Calculated properties

## Hdmap adsorbed on Al-terminated Ni2Al3(10-11), Hdmap: 1-dimethylamino-2-propanol
rev-vdW-DF2 results
remark: this method missed its lab check on binding energies
harmonic free energy of adsorption at 10 Pa (200 °C): 0.10 eV
harmonic free energy of adsorption at 10 Pa (300 °C): 0.39 eV
harmonic free energy of adsorption at 10 Pa (400 °C): 0.68 eV